r2SCAN+D4 run on scheelite-type NaIO4 (space group I41/a, no. 88) finished: static permittivity = 8.1; vs experiment: static permittivity 6.3 (scheelite structure, polycrystal, 298 K)
r2SCAN with independent particles and HSE06's gap, where absorption reaches 1 per μm run on MgGa2S4 (space group C2/c), on the r2SCAN structure finished: theoretical optical gap = 3.45 eV
r2SCAN meta-GGA run on PbLi2GeS4 (space group I-42m, no. 121) finished: theoretical band gap = 2.63 eV; vs experiment: band gap 2.41 eV (tetragonal)
r2SCAN+D3 run on hexagonal CuSe finished: energy of formation = -0.15 eV/atom; vs experiment: formation enthalpy -39.5 kJ/mol (α, 298.15 K, direct synthesis calorimetry)